Computed values

## bare θ-TaN(0001), ending in Ta, surface Ta atom (bonded to H and 3 N; level with the adsorbate-free surface's top heavy atom; one of 2 alike) beside reacted SiMe3(NMe2) (split into C4H12NSi (on Ta), CH2 (on Ta) and H (on Ta)), coverage 1.12 × 10¹⁴ cm⁻²
r2SCAN+rVV10 results
remark: the surface is metastable, as it has a lower form; other products may be lower
Ta-H bond distance: 1.99 Å
Ta-N bond length (min): 2.23 Å
d_max(Ta–N): 2.24 Å

## Ir(hfac)(CO)2 on the Ir(100) surface, hfac: hexafluoroacetylacetonate
r2SCAN+rVV10//rev-vdW-DF2 results
remark: the same calculation in rev-vdW-DF2 missed its lab check on binding energies
harmonic Gibbs free energy of adsorption at 10 Pa and 200 °C: -2.82 eV
harmonic Gibbs free energy of adsorption at 10 Pa and 300 °C: -2.51 eV
harmonic Gibbs free energy of adsorption at 10 Pa and 400 °C: -2.21 eV